Formula, Symmetry, Case, Method, Result
Mn2Co8Ir10B, R3m, (0001) surface, r2SCAN meta-GGA, surface energy 2.00 J/m²
KMnO2, Cmcm, -, DFT (PBEsol), net moment 0.00 μB per atom
Ti₅CN₃, No. 160, -, r2SCAN meta-GGA, shear modulus 138 GPa; Young's modulus 344 GPa
Ni-Zn compound NiZn₂, No. 189, "(303̄2) face, spin polarisation off", r2SCAN meta-GGA, work function 4.54 eV